First-principles data

Q: What does r²SCAN+rVV10 give for the reaction C6H18NSi2* + H2 → SiMe3(NHSiMe3) + H* at a full inhibitor layer of hexamethyldisilazane (bound by SiMe3(NHSiMe3) → Si2C6H18N* + ½ H2; 1.9 per nm²) on bare Ru(0001) (1.57 nm² cell)?
A: The H–C separation at the saddle point for the bond that forms is 1.36 angstrom, the interatomic H–H distance at the TS for a bond that breaks is 2.48 angstrom, the C-Ru interatomic distance at the TS geometry (min. of 3 bonds broken in the reaction) is 2.25 angstrom, the longest of the 3 scissile C–Ru bond lengths in the TS geometry is 2.60 angstrom, the minimum possible magnitude of the transition state's imaginary frequency is 765 cm-1 and the ΔE_ZPE of the transition state with respect to the isolated reactants is 0.06 eV.